Calculated properties

compound & case & functional & remark & result \\
\hline
Ru substituting for Al at the (211) twin boundary in θ-CuAl2 & one solute atom per 0.74 nm² & PBEsol & not checked against measurements & Rice-Wang strengthening energy per solute atom (positive = strengthening, negative = embrittling), solute left at its as-cleaved site 1.34 eV \\
Si at the Σ3 (111)[1-10] symmetric tilt grain boundary in bcc W & one solute atom per 0.70 nm² & RPBE & only its sign in r2SCAN was checked against measurements & ΔW_sep per solute atom (Rice-Wang), solute at the most stable site of either fracture surface, negative for embrittlement -0.54 eV \\
interstitial N at the metastable form of the coincidence interface of C54 TiSi2(001) with N-terminated TiN(111) & one solute per 1.38 nm² of interface, 7:19 surface-cell match, rotation angle 4.2°, TiN under -3.1% and -3.6% in-plane strain, a shortest, c longest & RPBE & the same calculation in r2SCAN missed its lab check; an idealized interface, with no sites tried inside the TiN; the clean interface may be only metastable; the fracture surfaces are metastable; the host has moments that may be an artifact; the conductor would break within itself first & Δ(2γ_int) per solute atom in the Rice-Wang model, solute on the TiSi₂ fracture surface (negative = embrittling) -2.67 eV \\
Mn_Ni at the Σ5 (310)[001] STGB of CsCl-type NiAl & area per solute atom of 0.78 nm² & RPBE & not checked against measurements & Rice-Wang strengthening energy per solute atom (positive = strengthening, negative = embrittling), solute left at its as-cleaved site 0.36 eV \\